DFT results

Within RPBE//r²SCAN+rVV10, the ligand transfer F* + AlCl(CH3)2 → Cl* + AlF(CH3)2, which hands Cl to a top In atom (originally bonded to 3 O and 3 F) on fluorine-terminated bixbyite-type In2O3(111) with a F surface density of 3.4 nm⁻² (periodic surface cell, 1.78 nm² in area) (remark: not checked against measurements) is found to have a ΔE of the deepest bound state found vs. the separated reactants of -1.38 eV and a reaction energy from the most strongly bound state found to the separated products of 0.99 eV.

Within BEEF-vdW on rev-vdW-DF2 geometries, an ordered monolayer of the phosphonic acid C10H6F17O3P (R-PO(OH)2 → RPO3* + H2, R = 1H,1H,2H,2H-perfluorodecyl) on bare Co(0001) (2.72 molecules per nm², 1 per cell) (remark: not checked against measurements) is found to have a monolayer formation energy per molecule from the uncoated substrate and the vapor (negative values favorable) of -1.70 eV and a work function Φ of the uncoated substrate of 5.14 eV.

polar orthorhombic (Pca21) Hf0.25Zr0.75O2 with Sr on 6.25% of the cation sites and compensating vacancies on 3.12% of the O sites (stress-free, Zr23Hf7Sr2O62 SQS supercell, one configuration) was studied in r2SCAN, where its mean static dielectric constant at fixed strain equals 25.4, its ε_aa(0) at fixed strain, a being the long axis equals 22.7, its static dielectric constant along b at fixed strain equals 25.6 and its static relative permittivity ε_r along the polar c-axis at constant strain equals 27.9.

a shorted metal-insulator-metal capacitor with VN(001) electrodes and a wurtzite Al0.67Sc0.33N(0001) dielectric (idealized single-domain stack with sharp interfaces, film of 8 cation planes with minority cations ordered in zigzag chains, its in-plane lattice imposed on VN (NaCl prototype)) was studied in LDA on r²SCAN+rVV10 geometries (remark: the same calculation in HSE06 missed its lab check; sensitive to spin), where its Schottky barrier for electrons Φ_Bn (P away from the contact) equals 1.14 eV, its E_C − E_F at the interface that the polarisation points towards equals 0.47 eV, its hole Schottky barrier height with polarization pointing away from the interface equals 1.34 eV and its hole injection barrier at the electrode to which the polarization points equals 2.01 eV.